Crystal, Space group, Theory, Result
β-Y2NCl3, "C2/m, No. 12", DFT (r2SCAN), Bader volume averaged over Y sites 14.0 Å3; Bader volume averaged over N sites 17.9 Å3; Bader volume averaged over Cl sites 29.9 Å3
Rh1 Ti2 V2, "I4/mmm, No. 139", DFT (r2SCAN), Bader volume averaged over Ti sites 10.9 Å3; Bader volume averaged over V sites 14.9 Å3; Bader volume averaged over Rh sites 21.2 Å3
Am1 Mn1 S3, "Pnma, No. 62", DFT (r2SCAN), Bader volume averaged over Mn sites 9.8 Å3; Bader volume averaged over Am sites 19.4 Å3; Bader volume averaged over S sites 22.1 Å3
CsTlSO4, Cmcm, DFT (r2SCAN), Bader volume averaged over Cs sites 34.0 Å3; Bader volume averaged over Tl sites 31.6 Å3; Bader volume averaged over S sites 3.6 Å3; Bader volume averaged over O sites 17.0 Å3
ZnSc5S8, F-43m, DFT (r2SCAN), Bader volume averaged over Zn sites 14.2 Å3; Bader volume averaged over Sc sites 10.6 Å3; Bader volume averaged over S sites 28.9 Å3
RhPtAuIn, Pmmm, DFT (r2SCAN), Bader volume averaged over Rh sites 16.0 Å3; Bader volume averaged over Pt sites 18.3 Å3; Bader volume averaged over Au sites 17.6 Å3; Bader volume averaged over In sites 13.7 Å3
Li3BiBr6, C2, r2SCAN+rVV10, Bader volume averaged over Li sites 3.9 Å3; Bader volume averaged over Bi sites 21.4 Å3; Bader volume averaged over Br sites 37.9 Å3
Ni2 Pt1 Si2, "P4/mbm, No. 127", DFT (r2SCAN), Bader volume averaged over Ni sites 10.9 Å3; Bader volume averaged over Pt sites 18.0 Å3; Bader volume averaged over Si sites 10.3 Å3
Cu1 Hf1 Mg1 Zr1, "P4mm, No. 99", DFT (r2SCAN), Bader volume averaged over Mg sites 9.6 Å3; Bader volume averaged over Hf sites 18.7 Å3; Bader volume averaged over Zr sites 25.1 Å3; Bader volume averaged over Cu sites 24.1 Å3
Ge1 Ni1 Zr4, "P4/mcc, No. 124", DFT (r2SCAN), Bader volume averaged over Zr sites 18.6 Å3; Bader volume averaged over Ni sites 19.2 Å3; Bader volume averaged over Ge sites 22.2 Å3
C7H15NO4, P21, r2SCAN+rVV10, Bader volume averaged over C sites 7.4 Å3; Bader volume averaged over H sites 4.8 Å3; Bader volume averaged over O sites 16.8 Å3; Bader volume averaged over N sites 7.2 Å3
Al2 Mg5, "C2/m, No. 12", DFT (r2SCAN), Bader volume averaged over Mg sites 9.4 Å3; Bader volume averaged over Al sites 48.0 Å3
O6 P2 Rb2 Sr1, "C2/m, No. 12", DFT (r2SCAN), Bader volume averaged over Rb sites 25.2 Å3; Bader volume averaged over Sr sites 17.0 Å3; Bader volume averaged over P sites 5.4 Å3; Bader volume averaged over O sites 17.7 Å3
Y6SbTe5, C2/m, r2SCAN+rVV10, Bader volume averaged over Y sites 17.2 Å3; Bader volume averaged over Sb sites 41.4 Å3; Bader volume averaged over Te sites 40.8 Å3
As2 Au1 Hf6, "P-62m, No. 189", DFT (r2SCAN), Bader volume averaged over Hf sites 17.1 Å3; Bader volume averaged over Au sites 25.5 Å3; Bader volume averaged over As sites 24.6 Å3
β-Rb2C2O4, -, DFT (r2SCAN), Bader volume averaged over Rb sites 24.8 Å3; Bader volume averaged over C sites 5.5 Å3; Bader volume averaged over O sites 16.9 Å3
B1 H2 Mn1 O6 P1, "P3_221, No. 154", r2SCAN+U, Bader volume averaged over Mn sites 10.5 Å3; Bader volume averaged over H sites 1.9 Å3; Bader volume averaged over B sites 1.1 Å3; Bader volume averaged over P sites 2.8 Å3; Bader volume averaged over O sites 14.7 Å3
Ba2MgAu4Sb3, P-4m2, r2SCAN+rVV10, Bader volume averaged over Ba sites 26.7 Å3; Bader volume averaged over Mg sites 8.0 Å3; Bader volume averaged over Au sites 28.7 Å3; Bader volume averaged over Sb sites 26.7 Å3
Ge2 Ni8 Sb1, "C2/m, No. 12", DFT (r2SCAN), Bader volume averaged over Ni sites 11.2 Å3; Bader volume averaged over Ge sites 12.7 Å3; Bader volume averaged over Sb sites 16.9 Å3
Cu4HgF12, Immm, DFT (r2SCAN), Bader volume averaged over Cu sites 7.6 Å3; Bader volume averaged over Hg sites 15.8 Å3; Bader volume averaged over F sites 13.5 Å3
Sr6MgIn, I4/mmm, DFT (r2SCAN), Bader volume averaged over Sr sites 40.2 Å3; Bader volume averaged over Mg sites 56.9 Å3; Bader volume averaged over In sites 65.2 Å3
Y5Pd2As, I4/mcm, DFT (r2SCAN), Bader volume averaged over Y sites 18.7 Å3; Bader volume averaged over Pd sites 31.9 Å3; Bader volume averaged over As sites 36.4 Å3
Cd1 Mg1 Se2, "Cm, No. 8", r2SCAN+rVV10, Bader volume averaged over Mg sites 6.8 Å3; Bader volume averaged over Cd sites 22.0 Å3; Bader volume averaged over Se sites 39.9 Å3
As1 La1 Se1 Y1, "R3m, No. 160", r2SCAN+rVV10, Bader volume averaged over La sites 22.9 Å3; Bader volume averaged over Y sites 16.0 Å3; Bader volume averaged over As sites 33.5 Å3; Bader volume averaged over Se sites 33.0 Å3
Ba1 Ni1 Sr1 Zn1, "R3m, No. 160", r2SCAN+rVV10, Bader volume averaged over Ba sites 40.8 Å3; Bader volume averaged over Sr sites 38.1 Å3; Bader volume averaged over Ni sites 27.2 Å3; Bader volume averaged over Zn sites 24.7 Å3
Au1 In1 S3 Zr1, "Cmcm, No. 63", DFT (r2SCAN), Bader volume averaged over Au sites 25.9 Å3; Bader volume averaged over In sites 19.8 Å3; Bader volume averaged over Zr sites 12.8 Å3; Bader volume averaged over S sites 26.2 Å3
Cs1 F7 Rh2, "C2/c, No. 15", DFT (r2SCAN), Bader volume averaged over Cs sites 31.0 Å3; Bader volume averaged over Rh sites 12.2 Å3; Bader volume averaged over F sites 13.2 Å3
PdAg2Zn6, P-62m, DFT (r2SCAN), Bader volume averaged over Pd sites 17.4 Å3; Bader volume averaged over Ag sites 17.9 Å3; Bader volume averaged over Zn sites 13.6 Å3
Ni1 O2 Se1, "P1, No. 1", r2SCAN+U, Bader volume averaged over Ni sites 11.4 Å3; Bader volume averaged over Se sites 20.2 Å3; Bader volume averaged over O sites 13.5 Å3
Au9 Bi1 Ca2, "R-3m, No. 166", DFT (r2SCAN), Bader volume averaged over Ca sites 13.9 Å3; Bader volume averaged over Au sites 21.6 Å3; Bader volume averaged over Bi sites 28.1 Å3
B1 Rh4 Y2 Zn2, "I4/mmm, No. 139", DFT (r2SCAN), Bader volume averaged over Y sites 13.3 Å3; Bader volume averaged over Rh sites 19.4 Å3; Bader volume averaged over Zn sites 13.5 Å3; Bader volume averaged over B sites 8.1 Å3
Al1 V2 W1, "P4/mmm, No. 123", DFT (r2SCAN), Bader volume averaged over V sites 11.7 Å3; Bader volume averaged over W sites 21.7 Å3; Bader volume averaged over Al sites 12.4 Å3